Calculated properties

Task: estimate the r2SCAN+rVV10 result for 1,2-ethanedithiol adsorbed on amorphous SiO2 with 4.1 OH per nm² (1.45 nm² cell) (remark: one patch of a glass that a learned potential made; the slab has a lower form).
Answer: shortest S–H distance between the molecule and the surface (S in the molecule, H in the surface) 2.38 Å and net Bader charge of the adsorbed molecule 0.07 e